First-principles data

With DFT (r2SCAN), we obtain for hafnium niobium platinum germanide (Hf₃NbPt₄Ge₄) [Pm] a density of 14.22 g/cm³, a mean distance to the nearest neighbour of 2.571 Å, a lattice constant a of 6.566 Å, a lattice constant b of 3.961 Å, a lattice constant c of 7.632 Å and a β of the conventional cell of 90.21 °.
Calculations on La6SeSO6 [R3] with hybrid DFT (HSE06) yield a density of 5.798 g/cm³, a mean distance to the nearest neighbour of 2.494 Å, a lattice constant a of 7.009 Å, a lattice constant c of 21.01 Å, a mean distance from S to its 6 nearest neighbours of 3.056 Å and a mean distance from Se to its 6 nearest neighbours of 3.084 Å.
Calculations on tantalum niobium cobalt phosphide (Ta₃NbCo₄P₄) [Pm] with DFT (r2SCAN) yield a density of 11.01 g/cm³, a mean distance to the nearest neighbour of 2.338 Å, a lattice constant a of 6.088 Å, a lattice constant b of 3.570 Å, a lattice constant c of 6.904 Å and a β of the conventional cell of 90.05 °.
Calculations on Cd3Sn2PbAs3Sb3 [Cm] with DFT (r2SCAN) yield a density of 5.914 g/cm³, a mean distance to the nearest neighbour of 2.677 Å, a lattice constant a of 7.782 Å, a lattice constant b of 13.49 Å, a lattice constant c of 7.787 Å and a β of the conventional cell of 109.5 °.
With DFT (PBEsol), we obtain for barium platinum oxide (BaPtO₃) [P6₃mc] a density of 8.194 g/cm³, a mean distance to the nearest neighbour of 2.165 Å, a lattice constant a of 5.651 Å, a lattice constant c of 5.575 Å and a mean distance from Pt to its 6 nearest neighbours of 2.029 Å.
Calculations on Ge₂BiSb₃Se₈ [Pm] with r2SCAN+rVV10 yield a density of 6.076 g/cm³, a mean distance to the nearest neighbour of 2.740 Å, a lattice constant a of 6.946 Å, a lattice constant b of 4.006 Å, a lattice constant c of 13.47 Å and a β of the conventional cell of 99.95 °.
With hybrid DFT (HSE06), we obtain for Ti₄Ru₂NiPtBi₄ [I-4] a density of 10.44 g/cm³, a mean distance to the nearest neighbour of 2.609 Å, a lattice constant a of 6.182 Å, a lattice constant c of 12.35 Å, a mean distance from Ni to its 8 nearest neighbours of 2.658 Å and a mean distance from Pt to its 8 nearest neighbours of 2.718 Å.
Calculations on Y₄Sb₃Te [Cmmm] with DFT (r2SCAN) yield a density of 5.912 g/cm³, a mean distance to the nearest neighbour of 3.078 Å, a lattice constant a of 8.769 Å, a lattice constant b of 12.40 Å, a lattice constant c of 4.385 Å and a mean distance from Y to its 6 nearest neighbours of 3.100 Å.